Calculated properties

* Ac2Mo3Si4 in P21/c: DFT-r2SCAN net magnetization 0.00 μB per atom
* AlRu2Tm in Fm-3m: DFT-PBEsol (remark: 4f moments left out) net magnetization 0.00 μB per atom
* Al2GeS4 in P-3m1: r2SCAN+rVV10 net magnetization 0.00 μB per atom
* SSc4Se4 in I4/m: DFT-r2SCAN net magnetization 0.00 μB per atom
* Hg4Sr in Imma: DFT-r2SCAN net magnetization 0.00 μB per atom
* manganese diselenide in Pnnm: r2SCAN+rVV10 net magnetization 0.00 μB per atom; vs lab value: MnSe2 (P-3m1): saturation moment per atom = 1.3 μB (monolayer, film, approximate, MBE-grown on GaSe-seeded GaAs)
* GaNbO6Pb2 in R3: DFT-r2SCAN net magnetization 0.00 μB per atom
* C38P7Sr14 in P-3: DFT-r2SCAN net magnetization 0.00 μB per atom